First-principles data

the NiSn₅Y₃ (10-10) surface [P-62m, no. 189] (slab thickness = 6.6 Å) was studied in LDA, where its workfunction equals 3.43 eV.
The (100) surface of Nb5Bi [Cmmm] (9.2 Å film) was studied in r2SCAN+SOC, where its workfunction equals 4.36 eV.
Within AM05, the CoW₂ (101) surface [I4/mcm, no. 140] (slab thickness = 9.2 Å) is found to have a workfunction of 4.22 eV.
the GaPd₂RhSc₄ (10-10) surface [R-3m, no. 166] (slab thickness = 4.0 Å) was studied in HISS, where its workfunction equals 3.26 eV.
the CoNi₂Si₅V (010) surface [Imm2, no. 44] (slab thickness = 5.7 Å) was studied in r2SCAN, where its workfunction equals 4.84 eV.
the Al₂Au₆Cu (001) surface [Fmmm, no. 69] (slab thickness = 6.2 Å) was studied in HSE06, where its workfunction equals 4.66 eV.
the Ni₅Pd (11-20) surface [P-6m2, no. 187] (slab thickness = 7.6 Å) was studied in vdW-DF-C09, where its workfunction equals 4.53 eV.
Within PBEsol, the (100) surface of Ta4Nb5 [I4/mmm] (4.9 Å film) is found to have a workfunction of 3.79 eV.
Within r2SCAN+SOC, the Hf₃Mo₂Pd (010) surface [Cmmm, no. 65] (slab thickness = 13.7 Å) is found to have a workfunction of 4.51 eV.
Within r2SCAN, the As₂Pd₈Pt (110) surface [C2/m, no. 12] (slab thickness = 3.8 Å) is found to have a workfunction of 4.70 eV.
the Se₄Ti₃ (010) surface [C2/m, no. 12] (slab thickness = 5.2 Å) was studied in r2SCAN, where its workfunction equals 4.72 eV.
Within r2SCAN+rVV10, a nanosheet of TaTe₂ [R3m, no. 160] (layer count 1) is found to have a workfunction of 5.05 eV.
The (001) surface of Ir2In5 [C2/c] (3.8 Å film) was studied in r2SCAN, where its workfunction equals 4.09 eV.
Within r2SCAN, the hexagonal close-packed Sn (0001) surface (slab thickness = 10.6 Å) is found to have a workfunction of 4.25 eV. When Sn (phase not stated) is measured, the work function is 4.42 eV (polycrystal, less well substantiated, contact potential difference).
The (11-20) surface of Au2SnSb2 [R-3m] (8.2 Å film) was studied in r2SCAN, where its workfunction equals 4.47 eV.
A (110) film of Ti3W2Zn (about 9 Å thick) was studied in BLYP, where its workfunction equals 3.68 eV.